Simulation summary

WC run on TiZnIn2 (P4/mmm), Mn substituting for Ti, 12.5% Mn finished: N(E) within ~0.4 eV of EF = 0.452 states/eV per atom, degree of spin polarisation around EF = 6.40 %, maximum local spin moment = 3.368 Bohr magnetons
HISS run on S3 Se1 Sn1 Ta1 (P3m1, no. 156) finished: N(E) within ~0.4 eV of EF = 0.228 states/eV per atom
DFT-PBEsol run on Mo2 Ta3 W4 (P3̄m1, no. 164) finished: N(E) within ~0.4 eV of EF = 0.500 states/eV per atom
vdW-DF3-opt1 run on Ta2RhAl3 (P63/mmc), Sc substituting for Ta, 1 in 12 finished: N(E) within ~0.4 eV of EF = 0.631 states/eV per atom
DFT (LDA) run on P3 Sc4 Te1 (P6₃/mmc, no. 194), neutral vacancy on the scandium sublattice (3-fold site), supercell size: 48 atoms finished: N(E) within ~0.4 eV of EF = 0.243 states/eV per atom
HSE12s run on Mo2 Se8 Ta1 Ti1 (Pmm2, no. 25) finished: N(E) within ~0.4 eV of EF = 0.393 states/eV per atom
DFT-PBEsol run on Co1 Ni3 Pt1 Rh3 (Pmm2, no. 25) finished: N(E) within ~0.4 eV of EF = 1.580 states/eV per atom, degree of spin polarisation around EF = -11.15 %, maximum local spin moment = 1.722 Bohr magnetons, formation energy referenced to the Pmm2 phases of PtCo₄Ni₃ and PtRh₄Ni₃ = 9.660 meV/atom
DFT-r2SCAN run on Co2 Pt1 W1 (Cmcm, no. 63) finished: N(E) within ~0.4 eV of EF = 0.897 states/eV per atom
HSEsol run on Ag3In (I4/mmm), Ga substituting for In, 20% Ga (remark: doubtful: the k-mesh, or the interpolation on it, may be too coarse) finished: N(E) within ~0.4 eV of EF = 0.241 states/eV per atom
rMS-RPBEl run on Cu6 Pt1 Rh1 (P4/mmm, no. 123), palladium-for-rhodium substitution, site fraction 1/4 finished: N(E) within ~0.4 eV of EF = 0.654 states/eV per atom
DFT-r2SCAN run on Cu1 Hf1 Ti1 (P4/mmm, no. 123), tantalum-for-hafnium substitution, site fraction 1/8 finished: N(E) within ~0.4 eV of EF = 0.684 states/eV per atom
DFT-HSE06 run on Ag3 Au1 In2 Ni6 (P3m1, no. 156), neutral vacancy on the silver sublattice (site 2 of 3), supercell size: 36 atoms finished: N(E) within ~0.4 eV of EF = 0.506 states/eV per atom
DFT-r2SCAN run on In2 Ru1 (P4/mmm, no. 123), neutral antisite ruthenium on the indium sublattice, supercell size: 24 atoms finished: N(E) within ~0.4 eV of EF = 0.588 states/eV per atom
GFN1-xTB (tight binding) run on Mo1 Nb2 Re1 S8 (Imm2, no. 44), selenium-for-sulfur substitution (site 3 of 4), site fraction 1/16 (remark: doubtful: the average over energy may be far from the value at the Fermi level itself, and can even change the other way) finished: N(E) within ~0.4 eV of EF = 0.654 states/eV per atom
DFT-HSE06 run on Ag9 Cu2 Ti16 (C2/m, no. 12), near configuration finished: N(E) within ~0.4 eV of EF = 0.497 states/eV per atom
DFT-PBEsol run on Pd1 Ta1 (P4/nmm, no. 129), manganese-for-tantalum substitution, site fraction 1/16 finished: N(E) within ~0.4 eV of EF = 0.558 states/eV per atom, degree of spin polarisation around EF = 9.09 %, total spin magnetic moment of the cell = 4.361 Bohr magnetons, maximum local spin moment = 3.601 Bohr magnetons
MS-PBEl run on Cu1 Pt5 (Cmmm, no. 65), neutral vacancy on the platinum sublattice (site 1 of 3), supercell size: 36 atoms finished: N(E) within ~0.4 eV of EF = 1.093 states/eV per atom
r2SCAN+rVV10 run on C1 Cr1 N4 Ti4 (R3̄m, no. 166), neutral antisite titanium on the chromium sublattice, supercell size: 40 atoms finished: N(E) within ~0.4 eV of EF = 0.374 states/eV per atom, degree of spin polarisation around EF = -3.83 %, total spin magnetic moment of the cell = 5.685 Bohr magnetons, maximum local spin moment = 2.296 Bohr magnetons
DFT-r2SCAN run on O9 Ru1 Sr3 Zr2 (P4/mmm, no. 123), neutral vacancy on the oxygen sublattice (site 2 of 4), supercell size: 30 atoms finished: N(E) within ~0.4 eV of EF = 0.137 states/eV per atom, degree of spin polarisation around EF = -78.65 %, total spin magnetic moment of the cell = 2.031 Bohr magnetons, maximum local spin moment = 0.684 Bohr magnetons
DFT-r2SCAN run on Sc1 Te2 (C2/m, no. 12), tungsten-for-scandium substitution, site fraction 1/10 finished: N(E) within ~0.4 eV of EF = 0.300 states/eV per atom
DFT-r2SCAN run on Cu2 Ni1 O5 Si1 (C2/m, no. 12) (remark: doubtful) finished: N(E) within ~0.4 eV of EF = 0.275 states/eV per atom, degree of spin polarisation around EF = 7.68 %
DFT-r2SCAN run on In4 Pd5 Pt4 (P1̄, no. 2), neutral vacancy on the platinum sublattice (site 1 of 2), supercell size: 26 atoms finished: N(E) within ~0.4 eV of EF = 0.406 states/eV per atom
DFT-PBEsol run on Al1 Ba2 Sn3 Zn4 (P4̄m2, no. 115), neutral vacancy on the tin sublattice (4-fold site), supercell size: 30 atoms finished: N(E) within ~0.4 eV of EF = 0.334 states/eV per atom
DFT-PBEsol run on Ni3 Pt1 Si4 (P2₁/m, no. 11), antimony-for-silicon substitution (next to 6 Ni and 2 Si), site fraction 1/16 finished: N(E) within ~0.4 eV of EF = 0.313 states/eV per atom
DFT-r2SCAN run on 1T-NbS2 (P-3m1), C substituting for S, 5.56% C finished: N(E) within ~0.4 eV of EF = 0.473 states/eV per atom
r2SCAN+D3(BJ) run on CaYRhPd (F-43m) finished: N(E) within ~0.4 eV of EF = 0.421 states/eV per atom
vdW-DF3-opt1 run on Rh1 Y6 Zn1 (C2/m, no. 12) finished: N(E) within ~0.4 eV of EF = 1.294 states/eV per atom
r2SCAN+SOC run on C3 Mo2 Ta2 (P1̄, no. 2) finished: N(E) within ~0.4 eV of EF = 0.386 states/eV per atom
DFT-PBEsol run on CsCl-type CoSi (Pm3̄m, no. 221), lead-for-cobalt substitution, site fraction 1/16 finished: N(E) within ~0.4 eV of EF = 0.422 states/eV per atom, total spin magnetic moment of the cell = 0.000 Bohr magnetons, maximum local spin moment = 0.000 Bohr magnetons
DFT-r2SCAN run on Li3 Nb4 O12 Sr1 (Im3̄, no. 204), neutral vacancy on the lithium sublattice, supercell size: 40 atoms finished: N(E) within ~0.4 eV of EF = 0.117 states/eV per atom
WC run on Mg1 Rh2 Si1 (P4/mmm, no. 123), zinc-for-magnesium substitution, site fraction 1/8 finished: N(E) within ~0.4 eV of EF = 0.343 states/eV per atom
DFT-HSE06 run on Nb1 V1 W1 (Imma, no. 74) finished: N(E) within ~0.4 eV of EF = 0.357 states/eV per atom